Computed values

Within transition-state theory with Eckart tunneling on ωB97M-V//ωB97X-D3(BJ), the gas-phase reaction MoCp2 + Si(OH)(NH2)3 → MoH(OSi(NH2)3)Cp2 (second reactant: a molecular model of a silanol on nitride; surface modeled: silicon nitride) (remark: not checked against measurements; needs a change of spin, so may be far slower; another path, which needs no crossing of spins, may set the rate) is found to have a log10 of the rate constant in cm³ molecule⁻¹ s⁻¹ (100 °C, singlet path, high-pressure limit) of -22.3, a log10 of the rate constant in cm³ molecule⁻¹ s⁻¹ (200 °C, singlet path, high-pressure limit) of -21.2, a log10 of the rate constant in cm³ molecule⁻¹ s⁻¹ (300 °C, singlet path, high-pressure limit) of -20.4 and a log10 of the rate constant in cm³ molecule⁻¹ s⁻¹ (400 °C, singlet path, high-pressure limit) of -19.8.
polar orthorhombic Hf0.5Zr0.5O2 (space group 29) with cation-site Ba at 6.25% and compensating O vacancies on 3.12% of the O sublattice ((001) film, -2% biaxial strain, Hf15Zr15Ba2O62 SQS cell, homogeneous polarization switching via Pbcm with O crossing the cation planes) was studied in DFT (PBEsol) (remark: the same calculation in r2SCAN+rVV10 missed its lab check; real films switch at far lower fields), where its intrinsic coercive field from the path's steepest slope (forward) equals 16.1 MV/cm and its intrinsic coercive field from the path's steepest slope (backward) equals 18.0 MV/cm.
InSb:Sn (F-43m, N_Sn = 9.0×10²⁰ cm⁻³, 6.25% of In sites) (periodic doping, neutral charge state, lattice vectors held at pristine r2SCAN+rVV10 values, SOC off) was studied in DFT (r2SCAN) (remark: the same calculation in HSE06 missed its lab check; the sampled k-points may miss some valleys), where its rise of the absorption edge (undoped host with as many electrons in jellium) equals 1.145 eV, its optical effective mass (undoped host with as many electrons in jellium) equals 0.204 m_e and its unscreened plasma energy (undoped host with as many electrons in jellium) equals 2.47 eV.
a lone Au adatom on 3% biaxially compressed Ir(111) was studied in transition-state theory on r2SCAN+rVV10 (remark: not checked against measurements), where its rate per path of hopping in the easiest direction (25 °C) equals 3.5e+09 s⁻¹, its rate per path of hopping in the easiest direction (100 °C) equals 1.1e+10 s⁻¹ and its rate per path of hopping in the easiest direction (250 °C) equals 4.3e+10 s⁻¹.
Within ωB97M-V/SMD//B3LYP-D4, the wet-chemical oxidation by aqueous AcOOH of the Si-C bond of Si(OH)2F-CH2SiH3, a cluster representing SiC or SiCO (with 3 extra water molecules treated explicitly, 1 mol L⁻¹ etchant, oxidation via a multistep mechanism) (remark: this method missed its lab check; probably too high, as this functional overestimates saddles with a long O-O bond) is found to have a Gibbs energy barrier at 25 °C (largest rise from the reactants or any minimum reached first) of 151.2 kJ/mol, a log10 of the Eyring rate per bond in s⁻¹ (25 °C, 1 mol/L of etchant) of -13.7 and a log10 of the second-order Eyring rate constant per bond in L mol⁻¹ s⁻¹ (25 °C, dilute limit) of -13.7.
Pt-substitutional Hf in freestanding ML 1T-PtSe2 was studied in hybrid DFT (HSE06) (remark: a hybrid suits the metal reservoir poorly; a lower bound, as the guest's own compounds aren't counted; not checked against measurements), where its formation energy when neutral (Pt-rich, with Hf from hcp Hf) equals -2.56 eV and its formation energy when neutral (Se-rich, with Hf from hcp Hf) equals -4.11 eV.
A phosphorus-on-gallium antisite defect (PGa) in zinc-blende GaP (overall spin moment 0 μB when the defect charge is 0, 1 μB when it is -1) was studied in HISS (remark: such barriers missed their lab check, and real ones can be far lower), where its classical capture barrier from the configuration-coordinate curves (electron capture at charge 0) equals 0.00 eV and its Marcus capture barrier (electron capture at charge 0) equals 0.00 eV.
Within DFT (r2SCAN), substitutional indium on an tungsten site in a-Ru46W28N26 (averaged over sites) (remark: not checked against measurements; a learned potential made the glass; only 2 sites gave a value) is found to have a substitution energy (against bulk In and bulk W) of 1.26 eV.
The band of the Si-O stretch of O bonded to Hf and Si (mixed with the Hf-O stretch of O bonded to Hf and Si; one mode per cell) at the reacting site before the step O-HfCl2(OH)* + H2O → O-HfCl(OH)2* + HCl (earlier: HfCl4 binds at O-H and loses Cl as HCl, then H2O replaces the grafted group's Cl with OH, releasing HCl) on alpha-cristobalite SiO2 (101) surface carrying 4.9 × 10¹⁴ single silanols/cm² (1.6 nm² surface cell) was studied in DFT (PBEsol) (remark: not checked against measurements; rough, from few k-points), where its infrared intensity (per cell, summed over both in-plane directions) equals 460 km/mol.
Within DFT (PBEsol), interphase-boundary diffusion of Mg along coincidence-matched Cu(111)/β-Si3N4(0001) (lattices matched 9:1 by surface cells, in-plane rotation 0°, Si3N4 lattice strained to fit by -0.3% and -0.3%) (remark: the same calculation in r2SCAN missed its lab check; an idealized interface; may depend on the cell's width) is found to have a segregation energy from its most stable site in bulk Cu (negative if bound) of -0.70 eV.
Within rev-vdW-DF2, SiH2* dissociation to SiH* + H* on the CoSi2(110) surface exposing both Co and Si (remark: the saddle has no imaginary mode on a rigid slab) is found to have a Si-H distance in the transition state (breaking bond) of 2.02 Å, a net Bader charge on the adsorbate in the transition state of 0.00 e and a zero-point correction to the forward barrier of -0.03 eV.
One Kr atom in a-Si:H with 10 at.% H (H12Si108 model) was studied in transition-state theory on rev-vdW-DF2 on r2SCAN+rVV10 geometries (remark: not checked against measurements; a learned potential made the glass; uncertain by an order of magnitude or more; a real film may be far more permeable; in some cells a lower path may be missing), where its log10 of the permeability in mol/(m s Pa) (dilute gas, 25 °C, median over 5 cells) equals -89.9, its log10 of the permeability in mol/(m s Pa) (dilute gas, 200 °C, median over 5 cells) equals -62.0 and its log10 of the permeability in mol/(m s Pa) (dilute gas, 400 °C, median over 5 cells) equals -47.9.
Within PBEsol on rescaled r2SCAN geometries, the Mn_Cu-O_i pair in tetragonal CuAl2 (I4/mcm) (θ phase, 96-atom host supercell) (remark: not checked against measurements; the functionals find different magnetic states) is found to have a binding energy (of the most stable configuration found, positive if they attract) of 0.105 eV.
Within hybrid DFT (HSE06), lanthanum substituting for zirconium (LaZr) in zircon-type ZrSiO4 (charge 0, spin 1/2, about C1 symmetry, nucleus: Si with 4 O at 1.61 to 1.66 Å, 2.86 Å from the atom with the most spin) (remark: the defect's images may have set the spin's place; the isotropic part lacks core polarization) is found to have a principal ²⁹Si hyperfine value (smallest in size) of 11.7 MHz, a principal ²⁹Si hyperfine value (middle in size) of 13.2 MHz and a principal ²⁹Si hyperfine value (largest in size) of 13.6 MHz.
Within PBEsol + non-self-consistent spin-orbit coupling on rescaled r2SCAN geometries, a freestanding 0.71-nm-thick (111)-oriented thin film of cubic Au (Fm-3m) (slab of 3 atomic layers, ordered Cl adlayer (6.8 atoms/nm²) on the top surface, 300 K, transport along [10-1]) (remark: not checked against measurements; the adsorbed atoms are so close that they probably repel and overlap) is found to have a ballistic conductance per width (Fermi level shifted by -0.2 eV) of 5.72 G₀/nm, a ballistic conductance per width (Fermi level shifted by -0.1 eV) of 6.26 G₀/nm, a ballistic conductance per width (Fermi level shifted by +0.1 eV) of 5.62 G₀/nm and a ballistic conductance per width (Fermi level shifted by +0.2 eV) of 5.79 G₀/nm.
An O atom (bonded to 1 Ga and 2 Zn; 3.49 Å from the defect) at an O vacancy holding one H (charge +1; as H on metal; the missing O was bonded to 3 Ga; nearest metals Ga at 1.9 Å, Ga at 2.0 Å, Ga at 2.3 Å, Ga at 3.4 Å and Ga at 3.4 Å) in amorphous Ga-Zn oxide (Ga:Zn = 5:1) was studied in DFT (r2SCAN) (remark: such values missed their lab check; a learned potential made the glass), where its quadrupole coupling C_Q of ¹⁷O equals 5.23 MHz and its field-gradient asymmetry η equals 0.41.
Within harmonic transition-state theory on optB88-vdW//rev-vdW-DF2, the splitting of surface-bound SiH3N(CH3)2 into surface-bound SiH2N(CH3)2 and H on the Co/Si-terminated (100) face of CoSi already carrying 3.4 CO adsorbates per square nanometer (supercell area of 1.17 nm²) (remark: the same calculation in rev-vdW-DF2 missed its lab check on clean surfaces' barriers; may be too fast, as any rise to the separated fragments isn't counted) is found to have a log10 of the reaction probability per collision from the gas (300 °C, if the layer doesn't block it) of 0.0.
Al on Ga's site next to interstitial F in InGaZnO4 (P2/m) (with its cations ordered, net spin 1 μB at charge 0 and 0 μB at charge -1) was studied in hybrid DFT (HSE06) (remark: such energies were too low in their lab check), where its vertical emission energy if radiative (electron capture at charge 0) equals 0.50 eV, its vertical photoionization energy (electron release from charge -1) equals 2.96 eV, its vertical emission energy if radiative (hole capture at charge -1) equals 0.06 eV and its vertical photoionization energy (hole release from charge 0) equals 2.52 eV.
the aqueous-phase oxidation of Si(SiH3)F2-SiH3 (a model cluster for silicon) by HO2⁻ at the Si-Si bond (with 2 extra water molecules treated explicitly, 1 mol L⁻¹ etchant, oxidation via a multistep mechanism) was studied in ωB97M-V/SMD//B3LYP-D4 (remark: this method missed its lab check), where its electronic energy of the reactant complex relative to the separated reactants equals -35.6 kJ/mol, its electronic energy of the first transition state relative to the separated reactants (Si-O forms) equals -34.2 kJ/mol, its electronic energy of the intermediate relative to the separated reactants (adduct) equals -115.3 kJ/mol, its electronic energy of the second transition state relative to the separated reactants (Si-O forms, Si-Si breaks, O-O breaks and H transfer) equals -83.0 kJ/mol and its electronic energy of the product complex relative to the separated reactants equals -674.1 kJ/mol.
Within rev-vdW-DF2 on r2SCAN+rVV10 geometries, one CO2 molecule in amorphous GeSe2 (remark: not checked against measurements; a learned potential made the glass; in some cells counted from a lower form of the glass, or the top is approximate, as no saddle converged) is found to have a barrier to permeation (highest point of the easiest path through the glass, relative to the free gas, median over 5 cells) of 0.43 eV and a barrier to diffusion (highest point of the easiest path through the glass, relative to the lowest site, median over 5 cells) of 0.84 eV.
Within DFT (r2SCAN), an arsenic monovacancy complexed with carbon substituting for arsenic (VAs–CAs) in zinc-blende GaAs (charge +2, Cs symmetry, local vibrational mode: the 2nd highest of 3) is found to have a harmonic wavenumber of 574 cm-1, a harmonic wavenumber (64-site cell, one k-point) of 579 cm-1 and a harmonic wavenumber (¹³C in place of ¹²C at the defect's C) of 553 cm-1.
Within one-shot HSE06 on r2SCAN+rVV10 orbitals and geometries, a free-standing (010) slab of polar orthorhombic (Pca21) ZrO2 with 6 cation layers (polar c axis, 2×1 cell, bare, Ge-doped with 1 Ge replacing Zr per 54 Å² cell, dopants in the second cation layer) (remark: not checked against measurements; the k-mesh can miss a band edge) is found to have an ionisation energy (face near the dopants) of 8.49 eV, an ionisation energy (far face) of 8.77 eV, an electron affinity (face near the dopants) of 3.38 eV, an electron affinity (far face) of 3.66 eV and a calculated band gap (counting any surface states) of 5.11 eV.
Within PBE0-D3(BJ) on r2SCAN+rVV10 geometries, the reaction Sn-O + NH3 → Sn-NH2 + H-O of one molecule with one Sn-O bond in a-SnO2 (for one representative 2.07 Å Sn–O bond, attacked Sn coordinated by 5 O, leaving O by 3 Sn, at 113° and 128° to the breaking bond) (remark: the same calculation in r2SCAN+rVV10 missed its lab check on reaction energies; a learned potential made the glass; other bonds change too; the search is unsure in glasses with a metal; the attacked bond doesn't fully break; includes a lasting rearrangement of the glass) is found to have a reaction energy (from the free gas and the empty glass, negative if favourable) of 1.45 eV.
Within r2SCAN+rVV10, polar orthorhombic ZrO2 (space group 29) with cation-site La at 6.25% and compensating O vacancies on 1.56% of the O sublattice ((001) film, -3% biaxial strain, Zr30La2O63 SQS cell, homogeneous polarization switching with polar and spacer layers interchanged) is found to have a volume per cation site (at the transition state) of 33.21 Å³ and a calculated band gap (at the transition state) of 3.93 eV.